Crystal  Case  Functional  Remark  Result
rutile GeO2 (P42/mnm) with Zr on 6.25% of the Ge sites (2.2×10²¹ cm⁻³)  periodic array of neutral dopants, at the undoped r2SCAN lattice, no spin-orbit coupling  HSE06 on r2SCAN geometries  not checked against measurements  host-band free-carrier count per dopant 0.00; calculated E$_{C}$ − E$_{V}$ of the undoped host 3.719 eV; calculated energy gap between the highest occupied and lowest unoccupied bands of the doped cell on the k-point mesh 4.052 eV
F-doped GaN (P63mc, 2.78% of N sites substituted, 1.2×10²¹ cm⁻³)  periodic array of neutral dopants, at the undoped r2SCAN lattice, site symmetry m, no spin-orbit coupling  TASK on r2SCAN geometries  not checked against measurements; another form is close in energy, and other methods may prefer it; one dopant per cell can't show mixed charge states  host-band free-carrier count per dopant 0.00
2H-WS2 (P63/mmc) with Se on 2.08% of the S sites (7.7×10²⁰ cm⁻³)  bulk layered crystal, periodic array of neutral dopants, at the undoped r2SCAN+rVV10 lattice, no spin-orbit coupling  r2SCAN on r2SCAN+rVV10 geometries  not checked against measurements  host-band free-carrier count per dopant 0.00
cubic SrTiO$_{3}$ (Pm-3m) containing 2.1×10²¹ cm⁻³ substitutional Hf on Ti sites (12.5% site fraction)  periodic array of neutral dopants, at the undoped r2SCAN lattice, no spin-orbit coupling  HSE06 on r2SCAN geometries  not checked against measurements; forms that distort the whole host were lower  host-band free-carrier count per dopant 0.00; calculated energy gap between the highest occupied and lowest unoccupied bands of the doped cell on the k-point mesh 3.423 eV